Simulation summary

dissociation of adsorbed O2 into 2 adsorbed O on Ru(10-15) precovered with 1.2 2,3-dimethylbutadiene per nm², 1.69 nm² cell, dmbd: 2,3-dimethylbutadiene by harmonic transition-state theory on r2SCAN+rVV10//rev-vdW-DF2 (remark: the same calculation in rev-vdW-DF2 missed its lab check on clean surfaces' barriers) → log10 of the site-normalized backward rate constant in s⁻¹ at unit coverages, 300 °C -21.4